KSrBi (P6_3/mmc) by DFT-HSE06 (remark: doubtful: the gap is so narrow that the bands may be inverted) → direction-averaged hole mass mh (harmonic mean) 0.064 m0
Pd2GeO6 (C2/m), sheet, 1 layer by rVV10 (remark: doubtful) → direction-averaged hole mass mh (harmonic mean) 3.152 m0
Rb2BaCd2S4 (C2/m) by AK13 (remark: doubtful) → direction-averaged hole mass mh (harmonic mean) 2.222 m0
K4Ag2SbBi (Amm2) by DFT-PBEsol → direction-averaged hole mass mh (harmonic mean) 1.331 m0, Voigt–Reuss–Hill shear modulus 9.35 GPa, Young's modulus (Voigt–Reuss–Hill average) 23.98 GPa, highest Γ-point phonon frequency of the simulation cell 186.1 cm^-1, Poisson's ratio (Voigt–Reuss–Hill average) 0.283, vL (polycrystal) 2.678 km/s
Pb3CdSnTe5 (Cm) by DFT-PBEsol (remark: doubtful: it relaxed to a cell whose proportions differ from the given one's by over 8%) → direction-averaged hole mass mh (harmonic mean) 0.173 m0, Voigt–Reuss–Hill shear modulus 20.50 GPa, Young's modulus (Voigt–Reuss–Hill average) 53.76 GPa, elastic stiffness constant C11 73.67 GPa, elastic stiffness constant C12 31.85 GPa
H2Al2TeSeO10 (C2) by DFT (LDA) (remark: doubtful) → direction-averaged hole mass mh (harmonic mean) 3.190 m0
Bi3SbP4S4 (P1) by mTASK → direction-averaged hole mass mh (harmonic mean) 0.454 m0
Al2SiSe (I-42d) by DFT-PBEsol → direction-averaged hole mass mh (harmonic mean) 0.556 m0, Voigt–Reuss–Hill shear modulus 31.25 GPa, Young's modulus (Voigt–Reuss–Hill average) 80.48 GPa, elastic stiffness constant C11 89.52 GPa, elastic stiffness constant C12 51.48 GPa, elastic stiffness constant C13 47.84 GPa
Ag2PbMnCl6 (R-3) by DFT-r2SCAN → direction-averaged hole mass mh (harmonic mean) 0.960 m0, highest spin magnetic moment among all atomic sites 4.569 Bohr magnetons
ordered In0.5Al0.5S (Pnma) by DFT-HSE06 → direction-averaged hole mass mh (harmonic mean) 0.422 m0
Ba4Zn4P2BiSbO2 (P1) by DFT-PBEsol (remark: doubtful: it relaxed to a cell whose proportions differ from the given one's by over 8%) → direction-averaged hole mass mh (harmonic mean) 0.186 m0, ΔE_mix vs. Cm Ba2Zn2PSbO and Cm Ba2Zn2PBiO 0.424 meV/atom
ordered ZnSe0.75Te0.25 (I-42m) by r2SCAN-L → direction-averaged hole mass mh (harmonic mean) 0.262 m0
BaSrLa2CoTe2O12 (R3) by DFT-r2SCAN (remark: doubtful) → direction-averaged hole mass mh (harmonic mean) 7.686 m0
BaTa2S6 (C2/m) by DFT-PBEsol → direction-averaged hole mass mh (harmonic mean) 0.482 m0
Hf2ZrSnS8 (C2/m), freestanding sheet, 3 monolayers by r2SCAN+D3(BJ)-ATM+SOC → direction-averaged hole mass mh (harmonic mean) 0.369 m0
KC2N5H4O6 (P1), freestanding sheet, 2 monolayers by r2SCAN+rVV10 → direction-averaged hole mass mh (harmonic mean) 2.254 m0
Ba3CaTe3Se (Amm2) by DFT-r2SCAN → direction-averaged hole mass mh (harmonic mean) 0.427 m0, ΔE_mix vs. Cmmm Ba3CaSe4 and Cmmm Ba3CaTe4 23.36 meV/atom
Bi2In2Te5S (Pm) by HSE06+D3(BJ) → direction-averaged hole mass mh (harmonic mean) 0.448 m0
GeBiTe3 (P-31m), freestanding sheet, 1 ML by rVV10 → direction-averaged hole mass mh (harmonic mean) 0.761 m0
K4InBr4Cl (I4/m) by r2SCAN+D3(BJ) → direction-averaged hole mass mh (harmonic mean) 1.224 m0
Be2GeSiP4 (I-4) by OFR2 → direction-averaged hole mass mh (harmonic mean) 0.288 m0
CaTi2O5 (P-1) by LDA+U (remark: doubtful) → direction-averaged hole mass mh (harmonic mean) 5.789 m0
Ge5C3 (I-42m) by DFT-r2SCAN → direction-averaged hole mass mh (harmonic mean) 0.232 m0, Voigt–Reuss–Hill shear modulus 114.7 GPa, Young's modulus (Voigt–Reuss–Hill average) 270.2 GPa, elastic stiffness constant C11 254.9 GPa, elastic stiffness constant C12 81.00 GPa, elastic stiffness constant C13 84.69 GPa
BaSrZnP2 (Cmc2_1) by DFT-PBEsol → direction-averaged hole mass mh (harmonic mean) 0.326 m0, Voigt–Reuss–Hill shear modulus 28.94 GPa, Young's modulus (Voigt–Reuss–Hill average) 72.51 GPa, Poisson's ratio (Voigt–Reuss–Hill average) 0.253, vL (polycrystal) 4.412 km/s